Q: What does B2GP-PLYP-D3(BJ)//ωB97X-D3(BJ) give for the gas-phase ion-pair formation e⁻ + GeCl3(NMe2) → GeCl3⁻ + NMe2⁺ (rearranged) + e⁻ (remark: not checked against measurements)?
A: The thermodynamic threshold (T = 0 K) is 5.08 eV.

Q: What does HSE06 give for F_i–C_Ge in α-germanium (at the measured lattice, charge -1, C2v symmetry, local vibrational mode: the highest of 3) (remark: the cell may be too small)?
A: The harmonic vibrational frequency (64-site supercell, single k-point) is 578 cm⁻¹.

Q: What does rev-vdW-DF2 give for one O atom replacing one Si atom 0.4 Å under the Si-terminated (021) face of ZrSi2 (axis convention c < a < b, O does not stay on the substitutional site)?
A: The nearest-neighbor O–Zr distance is 2.26 Å.

Task: estimate the PBEsol result for the band of the antisymmetric Al-N stretch of N bonded to three Al and Si (mixed with the skeletal bend at Al bonded to four N; the higher in wavenumber of 2 such; 2 modes per cell) at the reacting site after the step SiMe3(NMe2) → SiMe3* + NMe2* on bare AlN(10-10) surface with no adsorbates (cell area 0.9 nm²) (remark: the product may have lower forms).
Answer: harmonic vibrational frequency (intensity-weighted average) 631 cm⁻¹

Q: What does HSE06 give for an O atom (bonded to 3 Si at 1.76 to 1.81 Å; 2.4 Å from the defect's centre; 0.3 Å into the Si from the interface) at interstitial H (charge +1; 0.1 Å into the amorphous SiO2 from the interface) in a stack of SiO2/Si(110) interface (remark: one small model of the interface; atoms move off their sites)?
A: The q_O (IAO, ground state) is -0.81 e.

Task: estimate the LAK on r2SCAN geometries result for a Ga atom (bonded to 4 O; 3.65 Å from the defect) at an O vacancy holding one H (charge +1; as H on metal; the missing O was bonded to 2 In and 2 Ga; nearest metals Ga at 1.9 Å, In at 2.3 Å, Ga at 2.4 Å, In at 2.5 Å and Ga at 3.4 Å) in a-In-Ga-O (cation ratio In:Ga = 3:1) (remark: such values missed their lab check; a learned potential made the glass; the structure isn't a minimum in HSE06; includes a lasting rearrangement of the glass).
Answer: ⁷¹Ga C_Q 21.9 MHz

Task: estimate the r2SCAN result for an O atom (bonded to 2 In and 2 Zn; 2.30 Å from the defect) at an O vacancy holding two H (charge +2; as one H on metal and a hydroxyl; the missing O was bonded to 2 In and 2 Zn; nearest metals Zn at 1.9 Å, In at 2.4 Å, Zn at 2.7 Å, In at 2.7 Å and Zn at 3.1 Å) in a-In-Zn-O (cation ratio In:Zn = 1:2) (remark: such values missed their lab check; a learned potential made the glass).
Answer: oxygen-17 quadrupolar coupling C_Q -1.55 MHz and asymmetry ηQ of the quadrupole coupling tensor 0.02

Q: What does r2SCAN give for Zn2SnO4 (P4122) with In replacing 12.5% of the Zn atoms, i.e. 3.1×10²¹ In atoms per cm³ (neutral dopant in a periodic supercell, site coordinated by 4 O, undoped r2SCAN lattice parameters, site symmetry 2, without SOC) (remark: the same calculation in HSE06 missed its lab check; another form is close in energy, and other methods may prefer it)?
A: The absorption-edge blueshift of the pristine host in the rigid-band approximation (RBA) at equivalent electron doping is 1.912 eV, the electron effective mass from the plasma frequency (undoped host, rigid bands, same n) is 0.591 m_0 and the unscreened intraband plasma energy ħω_p of the dopant-free host with the Fermi level rigidly shifted to the same electron density is 2.68 eV.

Q: What does DD-PBE0 on HSE06 geometries give for Si_N–Hf_Si in beta-silicon nitride (charge 0, spin 1/2, on the N site with 3 Si at a mean 1.74 Å, about C1 symmetry, nucleus: Si with 3 N at 1.71 to 1.88 Å and 1 Si at 2.34 Å, 2.34 Å from the atom with the most spin) (remark: the isotropic part lacks core polarization)?
A: The isotropic HFCC of ²⁹Si is 1.30 MHz and the A_dip(²⁹Si) (A∥ = A_iso + 2A_dip) is -8.71 MHz.

Task: estimate the HSE06 result for an O vacancy near the interface of orthorhombic HfO2(100) on amorphous SiO2 (1.8 Å on the HfO2 (orthorhombic) side of interface 1, site bonded to 3 hafnium atoms) (remark: one site in one model; a metastable level; this method missed its lab check).
Answer: frozen-geometry -1 → -2 transition level above the valence-band top of orthorhombic HfO2 5.71 eV, lattice relaxation energy following the vertical -1 → -2 transition 0.93 eV, frozen-geometry -2 → -1 transition level above the valence-band top of orthorhombic HfO2 3.82 eV, lattice relaxation energy following the vertical -2 → -1 transition 0.95 eV and configuration coordinate displacement ΔQ for the -1/-2 transition 3.6 amu^½ Å

Q: What does r2SCAN give for polar o-HfO2 with 6.25% of the cations replaced by La and 1.56% of the O sites left vacant as compensation ((001)-oriented film at -2% epitaxial strain, biaxial, one Hf30La2O63 special quasirandom structure, uniform switching in which polar layers become spacers and vice versa) (remark: not checked against measurements)?
A: The ferroelectric switching barrier is 80.9 meV per formula unit, the ΔE(reversed − initial), same dopant site occupancy is 40.3 meV per formula unit and the switched charge density along c divided by two (Ps) is 53.2 μC/cm².

Q: What does PBEsol give for the band of the bend of OH bonded to Si (the lower in wavenumber of 2 such; 2 modes per cell) at the reacting site before the step Ta-O-H* + HfCl4 → Ta-O-HfCl3* + HCl (earlier: TaCl5 binds at O-H and loses Cl as HCl, then H2O replaces the grafted group's Cl with OH, releasing HCl (four times)) on hydroxylated (101) face of α-cristobalite SiO2 with 4.9 OH nm⁻² present as single silanols (cell area 1.6 nm²) (remark: not checked against measurements)?
A: The integrated IR absorption intensity per cell, polarised along the surface normal is 70 km/mol.

Task: estimate the HSE06+D3(BJ)//r2SCAN+rVV10 result for Mn on 1L 1T-SnS2 (one adsorbed atom) (remark: the same calculation in r2SCAN+rVV10 missed its lab check on metal adatoms).
Answer: adsorption energy referenced to the isolated gas-phase atom (negative if bound) -3.022 eV

Q: What does rev-vdW-DF2 give for the reaction MoF5* → MoF4* + F* on Mo(110) precovered with 10.7 NH per nm² (1.12 nm² cell) (remark: this method missed its lab check on clean surfaces' barriers; the barrier may be too high, as the path starts above the reactants' lowest state; the saddle has no imaginary mode on a rigid slab; the layer rearranges into a higher form than its reference, and a lower one may exist)?
A: The transition-state level on the energy profile, with the gas-phase reactant as zero is -1.96 eV and the change in apparent activation energy relative to the clean surface, both measured from the gas phase is 1.94 eV.

Task: estimate the r2SCAN+rVV10 result for a C atom (in C5H3F6O2; bonded to 2 C and O) of reacted hexafluoroacetylacetone (enol) (turned into C5H3F6O2 (with H from the slab, on Si)) on H/Si(110) (1 ML, one H on each top Si) (adsorbed at an areal density of 0.80/nm²) (remark: other products may be lower).
Answer: smallest bonded C–C distance 1.34 Å, longest C–C bond length 1.51 Å, bond length d(C-O) 1.34 Å and vertical position with respect to the top non-H surface atom prior to adsorption 3.5 Å

Q: What does PBEsol ΔSCF on r2SCAN+rVV10 geometries give for an N atom (in C7H12HfNO; bonded to 2 C and Hf, and to Hf of the surface) of the adsorbed product of the step O-Hf(C5H5)(NMe2)2* + H2O → O-Hf(C5H5)(NMe2)(OH)* + HNMe2 (earlier: HfCp(NMe2)3 binds at O-H and loses NMe2 as HNMe2) on hydroxylated (001) face of monoclinic-phase HfO2 bearing 7.6 bridging OH groups per square nanometer (adsorbed at an areal density of 0.95/nm²) (remark: its lab check passed, but had no case like this; the product may have lower forms)?
A: The EB(N 1s) (adsorbate-free surface E_vac = 0, calibrated to one experimental line) is 403.00 eV.